Calculated properties

Crystal & Symmetry & Theory & Energy of formation [eV per atom] \\
\hline
FeTiTaO₆ (iron titanium tantalum oxide) & Fdd2 & r2SCAN+U & -2.81 \\
Be2PN3 & Imm2 & r2SCAN+rVV10 & -1.21 \\